Simulation summary

Crystal	Symmetry	System	Method	Remark	Substitutional energy [eV]
monoclinic B2 Cu2 S1 Se3	C2, #5	phosphorus on the sulfur site, site fraction 1/4	mBEEF	doubtful: it includes the strain energy of another functional's geometry	0.84
trigonal In3 Pt2	P-3m1, #164	iridium on the indium site (6-fold site), site fraction 1/18	DFT (r2SCAN)	doubtful	2.27
trigonal S2 Se2 Sn1 Ti1	P3m1, #156	antimony on the selenium site (site 3 of 4), site fraction 1/16	r2SCAN+D3(BJ)	doubtful	1.57
cubic K2 O6 Ru1 Sc1	Fm-3m, #225	lutetium on the scandium site, site fraction 1/4	AM05	doubtful: it includes the strain energy of another functional's geometry	0.09
monoclinic Al3 As2 Ga1 N2	Pm, #6	silicon on the aluminum site (site 1 of 3), site fraction 1/12	r2SCAN+D3(BJ)	-	2.21
tetragonal Cu6 Ge1 Se8 Ti1	I-4m2, #119	phosphorus on the selenium site (next to 3 Cu and 1 Ti), site fraction 1/16	DFT (r2SCAN)	-	1.27
tetragonal americium oxychloride (AmOCl)	P4/nmm, #129	iodine on the chlorine site, site fraction 1/8	DFT (r2SCAN)	doubtful: it relaxed to a cell whose proportions differ from the given one's by over 8%	1.62
Sn3Ge3Si2	Pmm2	Tl substituting for Sn (next to 4 Si), 1 in 12	mBEEF	doubtful: it includes the strain energy of another functional's geometry	0.89
tetragonal Co1 Ni2 Ti1	P4/mmm, #123	iron on the nickel site, site fraction 1/16	DFT (PBEsol)	-	0.50
monoclinic Cu2 Mg1 O8 V2	C2/m, #12	hafnium on the vanadium site, site fraction 1/4	DFT (PBEsol)	not the ground state; doubtful	-1.38
hexagonal niobium diselenide (NbSe2)	P63/mmc, #194	hafnium on the niobium site (site 1 of 2), site fraction 1/12	r2SCAN+rVV10+SOC	doubtful: it includes the strain energy of another functional's geometry	-1.27
PdCoO2 delafossite	-	calcium on the cobalt site, site fraction 1/7	DFT (r2SCAN)	-	-1.41
cubic Co1 Sb1 Th1	F-43m, #216	rhodium on the cobalt site, site fraction 1/8	r2SCAN+rVV10	-	-1.29
hexagonal La1 P1 Pd1	P63/mmc, #194	zinc on the palladium site, site fraction 1/8	MACE-MPA-0 (machine-learned potential)	-	1.03
rhombohedral Ba1 Cu2 In1	R-3m, #166	gallium on the indium site, site fraction 1/8	DFT (r2SCAN)	-	-0.12
rhombohedral Mg1 Pd5	R32, #155	gold on the palladium site (next to 2 Mg and 10 Pd), site fraction 1/20	DFT (r2SCAN)	-	-0.24